Computed values

r2SCAN predicts that MgO8Rh3Zn2 in R-3m, #166 has an average Mg Bader charge of 1.75 e, an average Zn Bader charge of 1.34 e, an average Rh Bader charge of 1.44 e and an average O Bader charge of -1.09 e.
r2SCAN predicts that GaAl in I41/amd has a number of electrons in occupied 4s states per Ga atom of 1.2, a normalized first moment of the occupied Ga 4s projected density of states about EF of -5.62 eV, a number of electrons in occupied 4p states per Ga atom of 2.0, a normalized first moment of the occupied Ga 4p projected density of states about EF of -4.50 eV, a number of electrons in occupied 3p states per Al atom of 1.9 and a normalized first moment of the occupied Al 3p projected density of states about EF of -4.86 eV.
r2SCAN gives GeIn2Ir2RhY3 in Amm2, #38 an interband imaginary permittivity ε″ at 0.5 eV of 79, an interband imaginary permittivity ε″ at 0.75 eV of 48, an interband imaginary permittivity ε″ at 1 eV of 35, an interband imaginary permittivity ε″ at 1.25 eV of 21, an interband imaginary permittivity ε″ at 1.5 eV of 19 and an interband imaginary permittivity ε″ at 2 eV of 14.
r²SCAN+rVV10 gives C13H11CuN3O2S in P-1 a V/N of 9.9 Å³/atom.
r2SCAN predicts that Au3La3Y2 in Immm, #71 has a Re(ε) at 633 nm of -3.0 and a dielectric loss factor ε″ at 633 nm wavelength of 17.
r2SCAN gives InNbTa2 in P4/mmm, #123 a minimum tantalum–niobium bond distance d_min of 2.83 Å and a minimum tantalum–indium bond distance d_min of 2.98 Å.
r2SCAN predicts that TlZn(SO4)Cl in P21/c has a principal EFG component Vzz at the S site of -2.58 ×10²¹ V/m², a ηQ(S) of 0.58, a magnitude of the S quadrupole coupling constant of 4.32 MHz, a highest zero-field quadrupole resonance frequency of the S nuclei of 2.28 MHz, a principal EFG component Vzz at the Cl site of 11.4 ×10²¹ V/m² and a ηQ(Cl) of 0.03.
r2SCAN predicts that InMgRu in Cmcm, #63 has an interband imaginary permittivity ε″ at 3 eV of 12 and an interband imaginary permittivity ε″ at 5 eV of 9.1.